Simulation summary

PET-MAD-S 1.6 (machine-learned potential) run on GaSb₃Se₃Te₃ (Cm) (remark: doubtful: it includes the strain energy of another functional's geometry) finished: heat of formation = -0.2 eV atom⁻¹
DFT (PBE) run on AlSc₃Ge (Pm3̄m) finished: heat of formation = -0.1 eV atom⁻¹